Calculated properties

Hf substituting for Nb (14-fold site) in Nb4W2Mo3 [P-3m1] (1 in 16) was studied in r²SCAN, where its lattice parameter along the a axis equals 4.551 angstrom, its c lattice constant equals 8.380 angstrom, its average distance from the dopant site to its 14 nearest neighbors equals 2.998 angstrom and its ΔV/V (per-atom volumes) equals 0.398 %.
Within PBEsol, U<sub>2</sub>Cu<sub>2</sub>As<sub>3</sub>O [P4/nmm, #129] is found to have a DOS near E<sub>F</sub> (about ±0.4 eV) of 1.361 states/eV per atom, a spin polarization near the Fermi level of 81.43 % and a maximum site-projected spin moment of 1.743 μB.
Within Stillinger-Weber (force field), CdHg3S2Se2 [Amm2] is found to have a Voigt–Reuss–Hill shear modulus of 24.55 GPa, a VRH Young's modulus of 64.64 GPa, a highest zone-center phonon frequency of the computed cell of 346.6 1/cm, a polycrystalline Poisson's ratio ν (Hill average) of 0.317, a longitudinal wave velocity of the polycrystalline aggregate of 3.532 km/s and a v<sub>t</sub> (polycrystal) of 1.829 km/s.
Within rev-vdW-DF2, Sn<sub>3</sub>Si<sub>2</sub>GeN<sub>8</sub> [Cm, #8] (remark: doubtful: it includes the strain energy of another functional's geometry) is found to have a ΔE<sub>mix</sub> vs. Imm2 Sn<sub>3</sub>Ge<sub>3</sub>N<sub>8</sub> and Imm2 Sn<sub>3</sub>Si<sub>3</sub>N<sub>8</sub> of 17.13 meV atom⁻¹.
a (11-20)-oriented LaLuO<sub>3</sub> surface [P6<sub>3</sub>/mmc, #194] (7.6 Å thick layer) was studied in PBEsol, where its E<sub>vac</sub> − E<sub>CBM</sub> equals 1.74 eV.
Within HSE06@PBE, a sheet of In<sub>4</sub>Al<sub>3</sub>GaS<sub>6</sub>Se<sub>2</sub> (remark: doubtful) is found to have an ionisation energy of 6.79 eV.
Within LDA, H incorporated on the O sublattice (4-fold site) in CaCu<sub>2</sub>O<sub>3</sub> [Pmmn, #59] (with 16.7% hydrogen) is found to have a DOS near E<sub>F</sub> (about ±0.4 eV) of 0.234 states/eV per atom.
Within BLYP, Fe<sub>2</sub>TlS<sub>2</sub> [I4/mmm, #139] is found to have a DOS near E<sub>F</sub> (about ±0.4 eV) of 0.504 states/eV per atom.
A neutral Pd-site vacancy in CaPdAu [C2/m, #12] (36-atom host supercell, chemical potentials taken from the elemental phases) was studied in r²SCAN, where its defect formation energy equals 1.74 eV.
A neutral Hf-site vacancy (next to 6 Hf, 1 Sc and 5 Zr) in Sc<sub>3</sub>Hf<sub>4</sub>Zr<sub>4</sub> [P-1, #2] (44-atom host supercell, chemical potentials taken from the elemental phases) was studied in r²SCAN, where its defect formation energy equals 2.27 eV.
Within PET-MAD-S 1.6 (machine-learned potential), the (110) surface of Pt5Zn4Ga [P4/mmm] (8.0 Å film) is found to have a surface energy per unit area of 1.57 J/m².
OsHBr<sub>2</sub>Cl<sub>4</sub> [C2/m, #12] was studied in r2SCAN+D3(BJ) (remark: doubtful), where its m<sub>e</sub>* equals 1.44 m0.